When 4H-SiC(11-20) with 11.2 HF nm⁻² adsorbed on the initially clean surface (in-plane supercell area: 1.07 nm2) is calculated with r2SCAN+rVV10 (remark: a rebuilt layer, which a real surface needn't reach), the number of back bonds broken in the simulation cell is 4. When the removal of one surface atom as H2O(g) on initially bare hexagonal La2O3(0001) after adsorption of 5.8 HF per nm² (in-plane supercell area: 1.20 nm2) is calculated with HSE06//r2SCAN+rVV10 (remark: not checked against measurements; a rebuilt layer, which a real surface needn't reach; an upper bound), the removal energy at the easiest site found, with any ligands taken from the surface is 2.13 eV.